Computed values

1. unpassivated Mo(110) surface, reaction F* + SiF3* → SiF4 (ligand's removal by a reducing agent's fragment; following SiF4 → SiF3* + F*; the grafted Si is bonded to three Mo of the surface), 1.12 nm² simulation cell: transition-state theory on r2SCAN+rVV10 (remark: not checked against measurements; a higher saddle may lie on the way; the products lie above the transition state) lg(k/s⁻¹) at 100 °C 2.3, lg(k/s⁻¹) at 200 °C 4.4, lg(k/s⁻¹) at 300 °C 5.7, lg(k/s⁻¹) at 400 °C 6.7
2. (110) surface of silicon with every outermost atom terminated by a single hydrogen atom, etch step (*Si)(*SiH)2Si(OH) + H2O(g) + H2O(g) → (*SiH)2Si(OH)2 + *SiH + H2O(g) (H2O breaking the Si-Si back bond, with a second H2O as the proton's relay), lateral cell size: 1.25 nm²: transition-state theory on HSE06-D3(BJ)//r2SCAN+rVV10 (remark: r2SCAN+rVV10 missed its lab check on barriers; a higher saddle may lie on the way) log10 of the rate constant in s⁻¹ for passage from the adsorbed state through the TS at 25 °C -16.9, log10 of the rate constant in s⁻¹ for passage from the adsorbed state through the TS at 250 °C -5.1, log10 of the rate constant in s⁻¹ for passage from the adsorbed state through the TS at 600 °C 1.1
3. amorphous SiO2 with 4.1 OH per nm², etch step (*O)2SiF2 + HF(g) + NH3(g) → (*O)SiF3 + *OH + NH3(g) (HF breaking the Si-O back bond, with NH3 as the proton's relay; once the site has reacted with 1 HF), at a site where one Si atom starts bonded to F at 1.57, F at 1.58, O at 1.59, O at 1.61 Å, 1.45 nm² cell: transition-state theory on ωB97M-V//r2SCAN+rVV10 (remark: r2SCAN+rVV10 missed its lab check on barriers; a higher saddle may lie on the way; one patch of a glass that a learned potential made; one site of one small amorphous model; the products lie above the transition state; the surface is metastable, as it has a lower form) lg(k/s⁻¹) at 25 °C, reactant already adsorbed 2.8, lg(k/s⁻¹) at 250 °C, reactant already adsorbed 6.9, lg(k/s⁻¹) at 600 °C, reactant already adsorbed 9.1
4. Rh(111) whose terrace holds 1.0 F atoms per nm², etch step *RhF + *F → RhF2(g) (the Rh is an adatom, and takes F from the terrace), in-plane supercell area: 0.99 nm2: transition-state theory on r2SCAN+rVV10 (remark: not checked against measurements; a higher saddle may lie on the way; r2SCAN+rVV10's magnetism here may be an artefact; the products lie above the transition state) log10[k(25 °C)/s⁻¹] for crossing the barrier 9.1, log10[k(250 °C)/s⁻¹] for crossing the barrier 10.6, log10[k(600 °C)/s⁻¹] for crossing the barrier 11.4
5. Si(001)-(2×1):H surface, apart from the reacting sites, reaction GeH3* → GeH* + H2(g) (elimination from an adsorbed fragment; the group's H leaves with one of its own H atoms) at the two atoms of one dimer (Ge-GeH3 and Ge-H), 2.36 nm² simulation cell: transition-state theory on rev-vdW-DF2//r2SCAN+rVV10 (remark: not checked against measurements; a lower path may exist) lg(k/s⁻¹) at 400 °C 1.3, lg(k/s⁻¹) at 600 °C 4.1, lg(k/s⁻¹) at 800 °C 5.8, lg(k/s⁻¹) at 1000 °C 7.1
6. clean Si0.75Ge0.25(001)-(2×1) surface, pseudomorphically strained to Si (−1.0% strain), reaction GeH4(g) → GeH3* + H* (dissociative adsorption; GeH3 goes to the Ge atom and H to the Si atom) at the two atoms of one dimer (bare Si and bare Ge), 2.36 nm² simulation cell: transition-state theory on HSE06-D3(BJ)//r2SCAN+rVV10 (remark: r2SCAN+rVV10 missed its lab check on barriers; one random arrangement of the alloy; other bonds change too) common logarithm of the rate constant in s⁻¹ for the adsorbed reactant to cross the barrier at 800 °C 10.5, common logarithm of the rate constant in s⁻¹ for the adsorbed reactant to cross the barrier at 1000 °C 10.9
7. amorphous HfO2 at zero adsorbate coverage, ligand transfer O* + TiF4 → O-TiF3* + F*, which hands F to a top Hf atom (originally bonded to 5 O), in-plane supercell area: 1.19 nm2: transition-state theory on r2SCAN+rVV10 (remark: not checked against measurements; a higher saddle may lie on the way; a ligand has nearly transferred in the adsorbed state; one patch of a glass that a learned potential made) lg(k/s⁻¹) at 150 °C, reactant already adsorbed 2.0, lg(k/s⁻¹) at 250 °C, reactant already adsorbed 4.0, lg(k/s⁻¹) at 350 °C, reactant already adsorbed 5.4
8. hydrogen-terminated Si(001)-2×1 surface with one arsenic atom just beneath the reaction site, reaction H* + H* → H2(g) (recombinative desorption) at neighbouring atoms of two dimers in one row (Si-H and Si-H), 2.36 nm² simulation cell: transition-state theory on RPBE//r2SCAN+rVV10 (remark: r2SCAN+rVV10 missed its lab check on barriers) lg(k/s⁻¹) at 400 °C 2.9, lg(k/s⁻¹) at 600 °C 5.3, lg(k/s⁻¹) at 800 °C 6.8, lg(k/s⁻¹) at 1000 °C 7.9